Relaxed structures from a DFT study of S on N's site at the threading edge (a-type) dislocation in GaN (P63mc)

They can include metastable forms and reference structures, such as a clean host or a free molecule. Learned potentials proposed many of the starting structures, and made any amorphous part.

The defect in the dipole's cell (Ga340N339S, net moment 1 μB), relaxed in r2SCAN:
680
Lattice="27.1075 0 -0.0001 1.6682 27.6389 -0.0003 0 0 10.3674" pbc="T T T"
Ga 19.442 0.189 0.002
Ga 22.798 0.197 0.003
Ga 16.052 0.342 0.002
Ga 26.214 0.367 0.002
Ga 2.515 0.545 0.001
Ga 12.66 0.535 0.001
Ga 5.912 0.701 0.001
Ga 9.273 0.7 0.001
Ga 7.601 3.47 0
Ga 19.636 11.18 -0.001
Ga 25.771 11.242 -0.001
Ga 21.176 13.907 -0.001
Ga 24.228 13.947 0
Ga 22.701 16.592 0.003
Ga 24.031 19.449 0.02
Ga 18.453 19.792 0.006
Ga 26.973 19.884 0.003
Ga 15.425 19.982 0.001
Ga 2.935 20.058 -0.001
Ga 12.333 20.114 0
Ga 6.06 20.157 -0.001
Ga 9.203 20.175 -0.001
Ga 17.359 22.634 0.001
Ga 24.983 22.58 0.018
Ga 22.778 25.051 0.019
Ga 19.304 25.233 0.015
Ga 26.284 25.287 0.003
Ga 15.914 25.411 0.003
Ga 2.571 25.451 0
Ga 5.93 25.591 -0.001
Ga 9.249 25.637 0
Ga 12.564 25.572 0
Ga 21.289 19.254 0.138
Ga 20.515 22.527 0.138
N 18.034 8.448 1.947
N 21.16 8.384 1.947
N 24.295 8.411 1.947
N 27.408 8.533 1.945
N 14.945 8.597 1.945
N 3.335 8.755 1.937
N 11.931 8.812 1.934
N 6.159 9.162 1.889
N 9.117 9.2 1.884
N 19.644 11.198 1.939
N 22.707 11.166 1.938
N 16.614 11.349 1.94
N 25.76 11.261 1.939
N 1.654 11.478 1.937
N 13.623 11.558 1.937
N 4.586 11.791 1.922
N 10.69 11.836 1.92
N 7.634 11.934 1.916
N 21.184 13.938 1.928
N 24.214 13.977 1.93
N 18.182 14.094 1.934
N 27.197 14.204 1.933
N 15.204 14.318 1.937
N 3.056 14.478 1.933
N 12.227 14.538 1.933
N 6.097 14.639 1.931
N 9.18 14.657 1.931
N 22.703 16.664 1.917
N 19.725 16.809 1.922
N 25.653 16.907 1.922
N 16.775 17.074 1.937
N 1.511 17.19 1.938
N 13.778 17.27 1.939
N 4.552 17.359 1.938
N 7.639 17.425 1.938
N 10.728 17.393 1.939
N 21.293 19.52 1.933
N 24.08 19.56 1.905
N 18.418 19.818 1.931
N 26.992 19.893 1.939
N 15.405 19.997 1.941
N 2.945 20.066 1.941
N 12.325 20.121 1.944
N 6.063 20.16 1.944
N 9.201 20.178 1.945
N 24.932 22.481 1.946
N 28.212 22.692 1.942
N 19.443 0.16 1.971
N 22.794 0.159 1.972
N 16.051 0.317 1.967
N 26.208 0.324 1.965
N 2.512 0.511 1.964
N 12.659 0.507 1.966
N 5.911 0.679 1.969
N 9.272 0.681 1.97
N 17.817 2.929 1.963
N 21.129 2.877 1.962
N 24.449 2.919 1.963
N 0.719 3.063 1.963
N 14.458 3.078 1.963
N 4.138 3.259 1.967
N 11.055 3.278 1.968
N 7.6 3.461 1.981
N 19.517 5.631 1.957
N 22.769 5.619 1.956
N 16.254 5.72 1.958
N 26.044 5.689 1.958
N 2.265 5.847 1.962
N 12.943 5.888 1.962
N 5.683 6.12 1.973
N 9.532 6.162 1.972
N 20.541 22.453 1.979
N 17.327 22.621 1.951
N 4.363 22.833 1.951
N 14.081 22.793 1.953
N 7.609 22.902 1.953
N 10.845 22.889 1.953
N 22.78 24.997 1.988
N 19.297 25.209 1.977
N 26.271 25.222 1.967
N 2.571 25.42 1.961
N 15.908 25.388 1.963
N 5.929 25.569 1.961
N 9.247 25.62 1.962
N 12.561 25.554 1.962
Ga 19.464 2.014 2.593
Ga 22.791 2.016 2.593
Ga 16.104 2.154 2.594
Ga 26.167 2.161 2.594
Ga 2.466 2.347 2.596
Ga 12.717 2.347 2.595
Ga 5.898 2.535 2.598
Ga 9.3 2.539 2.598
Ga 21.139 4.721 2.591
Ga 17.865 4.773 2.591
Ga 24.419 4.762 2.591
Ga 0.636 4.896 2.592
Ga 14.557 4.914 2.591
Ga 4.029 5.092 2.598
Ga 11.175 5.116 2.595
Ga 7.593 5.323 2.634
Ga 19.576 7.472 2.592
Ga 22.736 7.459 2.592
Ga 25.893 7.526 2.592
Ga 16.437 7.559 2.592
Ga 1.907 7.668 2.594
Ga 13.344 7.71 2.592
Ga 4.933 7.882 2.594
Ga 10.342 7.919 2.591
Ga 21.167 10.217 2.591
Ga 24.26 10.244 2.592
Ga 18.085 10.286 2.592
Ga 15.049 10.439 2.59
Ga 27.327 10.369 2.592
Ga 3.226 10.592 2.588
Ga 12.058 10.651 2.586
Ga 6.144 10.955 2.587
Ga 9.142 10.984 2.585
Ga 19.643 13.024 2.589
Ga 22.708 12.988 2.589
Ga 25.766 13.086 2.59
Ga 16.629 13.187 2.588
Ga 1.654 13.315 2.587
Ga 13.647 13.401 2.586
Ga 4.618 13.602 2.589
Ga 10.675 13.645 2.588
Ga 7.643 13.731 2.588
Ga 21.174 15.748 2.582
Ga 24.237 15.786 2.59
Ga 18.18 15.924 2.588
Ga 27.216 16.032 2.589
Ga 15.217 16.161 2.587
Ga 3.079 16.303 2.59
Ga 12.221 16.363 2.589
Ga 6.112 16.456 2.59
Ga 9.177 16.474 2.59
Ga 22.662 18.456 2.595
Ga 19.782 18.646 2.585
Ga 25.638 18.711 2.601
Ga 16.856 18.92 2.585
Ga 1.472 19.022 2.592
Ga 13.831 19.104 2.589
Ga 4.529 19.186 2.59
Ga 10.749 19.222 2.589
Ga 7.637 19.251 2.59
Ga 18.921 21.612 2.58
Ga 26.689 21.699 2.606
Ga 15.658 21.82 2.583
Ga 2.779 21.89 2.588
Ga 6.005 21.989 2.588
Ga 9.223 22.009 2.588
Ga 12.437 21.951 2.586
Ga 20.959 24.184 2.612
Ga 24.595 24.304 2.611
Ga 17.551 24.445 2.583
Ga 28.033 24.512 2.593
Ga 14.194 24.625 2.588
Ga 4.286 24.664 2.59
Ga 7.599 24.738 2.59
Ga 10.888 24.725 2.589
Ga 22.778 26.887 2.595
Ga 19.376 27.032 2.598
Ga 26.207 27.061 2.596
Ga 15.981 27.222 2.592
Ga 2.516 27.251 2.593
Ga 5.91 27.41 2.592
Ga 12.6 27.398 2.592
Ga 9.259 27.466 2.592
Ga 7.649 8.449 2.715
Ga 23.698 21.231 2.703
N 21.14 4.734 4.55
N 17.868 4.785 4.55
N 24.419 4.78 4.549
N 19.579 7.47 4.539
N 22.735 7.461 4.539
N 25.886 7.527 4.537
N 16.447 7.553 4.537
N 1.89 7.662 4.532
N 13.367 7.695 4.531
N 4.902 7.858 4.523
N 10.381 7.89 4.519
N 7.654 8.156 4.509
N 21.166 10.209 4.533
N 24.264 10.236 4.533
N 18.081 10.272 4.533
N 15.045 10.419 4.532
N 27.334 10.356 4.531
N 3.237 10.574 4.527
N 12.052 10.629 4.526
N 6.161 10.911 4.505
N 9.13 10.943 4.502
N 19.636 13.007 4.526
N 22.712 12.977 4.525
N 25.777 13.074 4.527
N 16.618 13.166 4.529
N 1.671 13.296 4.528
N 13.633 13.378 4.529
N 4.635 13.578 4.521
N 10.662 13.621 4.52
N 7.645 13.71 4.516
N 21.171 15.726 4.51
N 24.242 15.78 4.517
N 18.173 15.903 4.525
N 27.225 16.017 4.528
N 15.206 16.136 4.53
N 3.09 16.285 4.529
N 12.211 16.344 4.529
N 6.117 16.441 4.527
N 9.174 16.459 4.528
N 22.677 18.451 4.498
N 19.761 18.602 4.51
N 25.619 18.709 4.522
N 16.849 18.892 4.529
N 1.465 19.008 4.533
N 13.829 19.089 4.536
N 4.528 19.177 4.536
N 7.636 19.244 4.536
N 10.748 19.212 4.536
N 23.538 21.315 4.542
N 2.77 21.895 4.547
N 6.002 21.995 4.545
N 9.224 22.014 4.545
N 12.439 21.954 4.546
N 19.463 2.031 4.558
N 22.794 2.039 4.557
N 16.109 2.17 4.557
N 26.169 2.194 4.554
N 2.467 2.381 4.558
N 12.717 2.375 4.559
N 5.9 2.559 4.568
N 9.298 2.561 4.568
N 0.632 4.921 4.55
N 14.566 4.928 4.551
N 4.025 5.12 4.559
N 11.182 5.139 4.559
N 7.598 5.333 4.593
N 18.861 21.601 4.551
N 26.651 21.708 4.551
N 15.658 21.819 4.55
N 21.004 24.173 4.582
N 24.599 24.324 4.563
N 17.553 24.469 4.556
N 28.028 24.535 4.556
N 14.196 24.644 4.554
N 4.285 24.685 4.553
N 10.889 24.741 4.552
N 7.599 24.755 4.552
N 22.782 26.905 4.568
N 19.39 27.032 4.568
N 26.21 27.096 4.559
N 15.982 27.25 4.558
N 2.517 27.285 4.556
N 5.913 27.437 4.558
N 12.599 27.421 4.559
N 9.259 27.487 4.558
Ga 19.444 0.177 5.186
Ga 22.797 0.187 5.184
Ga 16.06 0.327 5.186
Ga 26.21 0.36 5.186
Ga 2.514 0.545 5.185
Ga 12.661 0.534 5.185
Ga 5.912 0.701 5.185
Ga 9.274 0.701 5.184
Ga 17.817 2.946 5.182
Ga 21.128 2.894 5.183
Ga 24.45 2.944 5.182
Ga 0.72 3.095 5.182
Ga 14.463 3.098 5.182
Ga 4.139 3.293 5.183
Ga 11.057 3.309 5.181
Ga 7.601 3.47 5.184
Ga 19.518 5.638 5.18
Ga 22.768 5.629 5.18
Ga 16.259 5.727 5.177
Ga 26.04 5.702 5.178
Ga 2.259 5.861 5.174
Ga 12.952 5.895 5.172
Ga 5.685 6.145 5.17
Ga 9.53 6.191 5.168
Ga 18.035 8.44 5.181
Ga 21.159 8.38 5.181
Ga 24.294 8.406 5.181
Ga 27.404 8.523 5.182
Ga 14.951 8.58 5.181
Ga 3.329 8.735 5.181
Ga 11.942 8.788 5.178
Ga 6.195 9.106 5.16
Ga 9.091 9.143 5.156
Ga 19.639 11.185 5.181
Ga 22.708 11.156 5.182
Ga 25.767 11.249 5.182
Ga 16.606 11.331 5.181
Ga 1.665 11.459 5.18
Ga 13.616 11.535 5.178
Ga 4.609 11.763 5.175
Ga 10.674 11.807 5.174
Ga 7.638 11.91 5.172
Ga 21.18 13.925 5.178
Ga 24.219 13.969 5.179
Ga 18.173 14.077 5.179
Ga 27.213 14.186 5.181
Ga 15.191 14.294 5.178
Ga 3.076 14.456 5.179
Ga 12.213 14.515 5.179
Ga 6.107 14.623 5.179
Ga 9.176 14.641 5.179
Ga 22.687 16.67 5.164
Ga 19.731 16.799 5.177
Ga 25.657 16.896 5.188
Ga 16.769 17.051 5.178
Ga 1.522 17.172 5.182
Ga 4.56 17.346 5.183
Ga 13.772 17.25 5.182
Ga 7.641 17.415 5.182
Ga 10.724 17.381 5.182
Ga 21.273 19.554 5.164
Ga 24.049 19.578 5.19
Ga 18.429 19.788 5.178
Ga 26.98 19.885 5.185
Ga 15.415 19.983 5.183
Ga 2.939 20.06 5.185
Ga 12.329 20.114 5.184
Ga 6.062 20.158 5.184
Ga 9.202 20.176 5.183
Ga 20.652 22.297 5.163
Ga 24.888 22.487 5.229
Ga 17.342 22.638 5.186
Ga 28.197 22.703 5.194
Ga 4.359 22.846 5.184
Ga 14.089 22.802 5.183
Ga 7.609 22.913 5.183
Ga 10.849 22.898 5.183
Ga 22.788 25.022 5.194
Ga 19.324 25.174 5.188
Ga 26.267 25.257 5.194
Ga 2.569 25.45 5.186
Ga 15.916 25.41 5.183
Ga 5.93 25.592 5.184
Ga 9.249 25.638 5.184
Ga 12.564 25.573 5.183
N 26.209 0.327 7.149
N 2.511 0.51 7.148
N 12.664 0.501 7.15
N 17.817 2.926 7.147
N 21.127 2.877 7.146
N 24.45 2.921 7.146
N 0.72 3.064 7.146
N 14.463 3.071 7.147
N 19.516 5.63 7.14
N 22.769 5.619 7.14
N 16.254 5.719 7.142
N 26.044 5.69 7.141
N 2.265 5.848 7.145
N 12.945 5.886 7.145
N 18.033 8.448 7.13
N 21.16 8.383 7.13
N 24.295 8.411 7.13
N 27.408 8.534 7.128
N 14.945 8.597 7.129
N 3.335 8.757 7.121
N 11.932 8.811 7.118
N 6.159 9.163 7.073
N 9.117 9.199 7.068
N 19.643 11.197 7.122
N 22.707 11.165 7.122
N 25.76 11.261 7.121
N 16.615 11.352 7.124
N 1.652 11.484 7.121
N 13.624 11.56 7.121
N 4.585 11.793 7.106
N 10.691 11.836 7.104
N 7.634 11.935 7.1
N 21.182 13.931 7.11
N 24.215 13.974 7.111
N 18.188 14.103 7.118
N 27.19 14.218 7.12
N 15.207 14.321 7.121
N 3.054 14.482 7.117
N 12.229 14.539 7.117
N 6.096 14.64 7.114
N 9.181 14.658 7.114
N 22.694 16.628 7.081
N 19.749 16.831 7.109
N 25.63 16.945 7.122
N 16.784 17.081 7.12
N 1.505 17.198 7.121
N 13.784 17.272 7.123
N 4.549 17.36 7.122
N 7.639 17.425 7.122
N 10.73 17.394 7.123
N 21.351 19.561 7.096
N 23.987 19.65 7.104
N 18.452 19.816 7.115
N 26.969 19.906 7.12
N 15.424 19.996 7.125
N 2.933 20.064 7.127
N 12.333 20.12 7.129
N 6.059 20.159 7.129
N 9.202 20.177 7.129
N 20.86 22.347 7.13
N 24.826 22.466 7.142
N 17.402 22.611 7.147
N 28.171 22.678 7.148
N 4.351 22.829 7.139
N 14.104 22.788 7.14
N 7.607 22.901 7.138
N 10.852 22.887 7.139
N 2.568 25.416 7.146
N 15.922 25.376 7.147
N 5.927 25.567 7.145
N 9.248 25.618 7.146
N 12.566 25.55 7.146
N 19.447 0.155 7.155
N 22.796 0.166 7.153
N 16.064 0.296 7.151
N 5.911 0.678 7.153
N 9.273 0.679 7.154
N 4.138 3.259 7.151
N 11.057 3.276 7.152
N 7.6 3.459 7.165
N 5.683 6.12 7.157
N 9.533 6.162 7.155
N 22.791 25.017 7.169
N 19.337 25.147 7.155
N 26.269 25.228 7.155
Ga 22.577 21.143 7.436
Ga 22.702 18.393 7.722
Ga 19.823 18.659 7.746
Ga 19.003 21.591 7.744
Ga 26.532 21.714 7.734
Ga 19.463 2.012 7.776
Ga 22.792 2.019 7.775
Ga 16.11 2.143 7.775
Ga 26.168 2.162 7.776
Ga 2.466 2.346 7.779
Ga 12.719 2.343 7.778
Ga 5.898 2.534 7.782
Ga 9.301 2.538 7.782
Ga 21.138 4.721 7.775
Ga 17.864 4.771 7.774
Ga 24.42 4.763 7.775
Ga 0.637 4.897 7.776
Ga 14.559 4.91 7.774
Ga 4.029 5.092 7.781
Ga 11.177 5.115 7.779
Ga 7.593 5.322 7.818
Ga 19.576 7.471 7.775
Ga 22.736 7.459 7.775
Ga 25.893 7.527 7.776
Ga 16.437 7.559 7.775
Ga 1.907 7.669 7.777
Ga 13.345 7.709 7.776
Ga 4.932 7.883 7.777
Ga 10.342 7.919 7.775
Ga 21.166 10.216 7.774
Ga 24.261 10.244 7.775
Ga 18.084 10.285 7.775
Ga 15.05 10.441 7.774
Ga 27.328 10.37 7.775
Ga 3.225 10.595 7.771
Ga 12.059 10.651 7.769
Ga 6.143 10.956 7.77
Ga 9.142 10.985 7.768
Ga 19.641 13.02 7.771
Ga 22.709 12.986 7.77
Ga 25.767 13.086 7.771
Ga 16.633 13.192 7.771
Ga 1.649 13.324 7.77
Ga 13.649 13.403 7.77
Ga 4.616 13.604 7.772
Ga 10.676 13.646 7.772
Ga 7.643 13.732 7.771
Ga 21.172 15.732 7.766
Ga 24.241 15.779 7.764
Ga 18.192 15.936 7.763
Ga 27.2 16.057 7.766
Ga 15.223 16.165 7.77
Ga 3.072 16.309 7.772
Ga 12.225 16.365 7.772
Ga 6.11 16.457 7.773
Ga 9.178 16.475 7.773
Ga 25.557 18.798 7.752
Ga 16.877 18.923 7.772
Ga 1.442 19.034 7.77
Ga 13.843 19.106 7.772
Ga 4.52 19.188 7.772
Ga 10.754 19.223 7.773
Ga 7.636 19.252 7.773
Ga 15.691 21.815 7.765
Ga 2.748 21.888 7.765
Ga 12.449 21.95 7.77
Ga 5.998 21.988 7.771
Ga 9.225 22.009 7.772
Ga 21.027 24.191 7.759
Ga 24.589 24.249 7.762
Ga 17.567 24.439 7.774
Ga 28.019 24.505 7.767
Ga 14.202 24.622 7.772
Ga 4.281 24.661 7.772
Ga 7.598 24.737 7.773
Ga 10.891 24.724 7.773
Ga 22.79 26.894 7.776
Ga 19.393 27.005 7.77
Ga 26.206 27.061 7.773
Ga 2.513 27.248 7.775
Ga 15.987 27.214 7.776
Ga 5.909 27.409 7.776
Ga 12.603 27.395 7.776
Ga 9.259 27.464 7.776
Ga 7.649 8.45 7.899
N 19.463 2.038 9.741
N 22.795 2.045 9.741
N 16.106 2.179 9.738
N 26.171 2.198 9.738
N 2.468 2.381 9.742
N 12.717 2.375 9.742
N 21.14 4.737 9.733
N 17.867 4.787 9.733
N 24.419 4.782 9.733
N 0.633 4.922 9.734
N 14.564 4.931 9.734
N 4.026 5.12 9.743
N 11.181 5.14 9.743
N 19.579 7.471 9.723
N 22.735 7.461 9.723
N 25.887 7.527 9.721
N 16.446 7.553 9.72
N 1.891 7.661 9.716
N 13.366 7.696 9.714
N 4.902 7.858 9.706
N 10.381 7.891 9.703
N 7.654 8.156 9.692
N 21.166 10.207 9.716
N 24.266 10.234 9.716
N 18.079 10.27 9.716
N 15.044 10.419 9.715
N 27.337 10.353 9.715
N 3.238 10.574 9.71
N 12.052 10.63 9.709
N 6.161 10.911 9.688
N 9.13 10.943 9.685
N 19.631 13 9.708
N 22.713 12.971 9.708
N 25.785 13.065 9.709
N 16.614 13.164 9.711
N 1.673 13.297 9.711
N 13.633 13.379 9.712
N 4.636 13.579 9.704
N 10.662 13.622 9.704
N 7.646 13.71 9.7
N 21.165 15.707 9.696
N 24.258 15.752 9.695
N 18.163 15.896 9.7
N 27.23 16.02 9.706
N 15.208 16.14 9.713
N 3.09 16.287 9.712
N 12.212 16.345 9.713
N 6.118 16.442 9.711
N 9.174 16.46 9.711
N 22.694 18.355 9.651
N 19.765 18.591 9.67
N 25.61 18.724 9.69
N 16.87 18.9 9.714
N 1.453 19.014 9.717
N 13.837 19.09 9.719
N 4.524 19.178 9.719
N 7.636 19.245 9.719
N 10.75 19.213 9.72
N 18.957 21.604 9.713
N 26.592 21.704 9.725
N 15.681 21.817 9.727
N 2.755 21.892 9.728
N 5.998 21.995 9.728
N 9.225 22.014 9.728
N 12.447 21.953 9.729
N 20.984 24.257 9.741
N 24.605 24.348 9.75
N 17.559 24.471 9.742
N 28.024 24.537 9.737
N 14.199 24.642 9.737
N 4.283 24.684 9.736
N 10.89 24.74 9.736
N 7.599 24.754 9.735
N 19.382 27.062 9.738
N 26.212 27.112 9.74
N 15.982 27.25 9.74
N 2.516 27.285 9.739
N 5.912 27.436 9.741
N 12.599 27.42 9.742
N 9.259 27.486 9.742
N 5.9 2.558 9.751
N 9.298 2.56 9.751
N 7.598 5.333 9.776
S 22.875 21.469 9.768
N 22.787 26.921 9.753
Ga 6.195 9.107 10.344
Ga 9.091 9.144 10.34
Ga 21.129 2.898 10.366
Ga 24.451 2.947 10.366
Ga 17.815 2.95 10.366
Ga 0.721 3.097 10.366
Ga 14.46 3.102 10.365
Ga 4.139 3.293 10.366
Ga 11.056 3.309 10.365
Ga 19.518 5.639 10.363
Ga 22.768 5.63 10.364
Ga 16.258 5.728 10.361
Ga 26.041 5.702 10.362
Ga 2.26 5.861 10.358
Ga 12.951 5.896 10.355
Ga 5.685 6.145 10.354
Ga 9.529 6.192 10.351
Ga 18.034 8.439 10.365
Ga 21.159 8.378 10.365
Ga 24.295 8.405 10.365
Ga 27.406 8.521 10.366
Ga 14.95 8.58 10.364
Ga 3.33 8.735 10.364
Ga 11.942 8.789 10.362
Ga 22.709 11.151 10.366
Ga 16.605 11.329 10.364
Ga 1.667 11.459 10.362
Ga 13.615 11.536 10.361
Ga 4.609 11.763 10.358
Ga 10.674 11.808 10.357
Ga 7.638 11.91 10.356
Ga 18.168 14.07 10.363
Ga 27.215 14.184 10.361
Ga 15.191 14.295 10.362
Ga 3.077 14.457 10.363
Ga 12.213 14.516 10.363
Ga 6.107 14.623 10.362
Ga 9.176 14.642 10.362
Ga 19.713 16.766 10.364
Ga 25.663 16.881 10.356
Ga 16.769 17.054 10.364
Ga 1.524 17.174 10.365
Ga 4.561 17.346 10.366
Ga 13.772 17.252 10.366
Ga 7.641 17.415 10.365
Ga 10.725 17.381 10.366
Ga 28.192 22.705 10.354
Ga 4.354 22.845 10.364
Ga 14.099 22.801 10.365
Ga 7.608 22.912 10.365
Ga 10.852 22.897 10.366
